First-principles data

CuAu-ordered GaAlN2 [P-4m2], +0.8% biaxial strain in the (001) plane by DFT (PBEsol) -> average electron effective mass 0.25 m0
beta-sodium azide by DFT (r2SCAN) -> average electron effective mass 1.49 m0